Computed values

| formula | symmetry | theory | lowest zone-center optical phonon frequency (negative if imaginary) [cm-1] |
|---|---|---|---|
| HfTa2NbC4 | C2/m | PET-OMat-S (machine-learned potential) | 105.5 |